Calculations on Mg₂CdBN₃ (P6₃/mmc) with optB86b-vdW yield a theoretical band-gap energy of 0.00 eV.
With HSE, we obtain for AgHg₂GaSe₄ (I4̄2m) a theoretical band-gap energy of 0.56 eV.